Simulation summary

An Ag-for-Zn substitution (AgZn) in ZnMg2O3 in P-3m1 (1/4 substitution) was studied in r²SCAN, where its net spin magnetization integrated over the cell equals 0.999 μ_B and its maximum atom-resolved spin moment equals 0.458 μ_B.
A vanadium-for-Hf substitution in hafnium trisulfide (HfS3) in P2_1/m (1/8 substitution) was studied in HSE06+D3(BJ) (remark: doubtful: it includes the strain energy of another functional's geometry), where its energy of substitution equals 2.49 eV.
Within GGA-PBEsol, TiVGe in P4/nmm is found to have a V/N of 14.6 A^3/atom.
Within SevenNet-0 (machine-learned potential), Si substituting for P (site 2 of 2) in Ga6P5As in P31m (1 in 15) is found to have an energy of substitution of 1.16 eV.
A neutral Sb vacancy (VSb) (8-fold site) in La4Sb3O4 in C2 (33-atom simulation cell, with respect to the elemental phases) was studied in GGA-PBEsol, where its E_form equals 0.62 eV.
the (11-20) Ga4InNAs4 surface in R3m (7.8 Å thick film) was studied in DFT-LDA, where its E_vac − E_CBM equals 4.36 eV.
A neutral N vacancy (VN) (site 3 of 8) in Sn3Al2Zn3N8 in Pm (32-atom simulation cell, with respect to the elemental phases) was studied in PET-OMAD-S (machine-learned potential), where its E_form equals 2.15 eV.
Within HSE, a neutral Te vacancy (site 3 of 4) in MgCd6Se3Te4 in R3m (42-atom cell, from the pure elements) is found to have an E_form of 2.80 eV.
Within DFT-LDA, the (101) ZnCu2Br4 surface in I-42m (10.0 Å thick film) is found to have an E_vac − E_CBM of 3.69 eV.
A (010)-oriented slab of Hf2S3 (ca. 11 Å thick, outermost sulfur exchanged for selenium) was studied in GGA-PBEsol, where its mean density of states in a window of roughly ±0.2 eV centred on E_F equals 0.380 states/eV per atom.
Within BEEF-vdW, Hf5NbRu6 in Immm (remark: doubtful: it includes the strain energy of another functional's geometry) is found to have an E_f of -0.71 eV atom⁻¹.
Within r²SCAN, AlCu5Pt6 in C2/m is found to have a lattice constant a of 3.948 Å, a unit-cell edge length b of 11.81 Å and a c of 6.969 Å.
In experiments on undoped CdCu2SiS4 (orthorhombic, Pmn21), the band gap is 2.45 eV. Within HSE, a Hg-for-Cd substitution (HgCd) in CdCu2SiS4 in I-42m (1/5 substitution) is found to have a computed widest band gap in the vicinity of the Fermi level of 2.121 eV and a computed ε(lowest unoccupied) − ε(highest occupied) of 2.121 eV.
A S-for-P substitution (SP) (7-fold site) in WNa6P4 in P6_3mc (1/16 substitution) was studied in GGA-PBEsol, where its computed widest band gap in the vicinity of the Fermi level equals 1.086 eV and its computed ε(lowest unoccupied) − ε(highest occupied) equals 0.000 eV.
Ni3Co3WTa in Amm2 was studied in PET-OMat-S (machine-learned potential), where its V/N equals 11.9 A^3/atom.
Within r2SCAN+rVV10, the (100) AlCr2B2 MAB phase surface (4.4 Å thick film) is found to have a net spin moment of 0.73 μ_B/atom.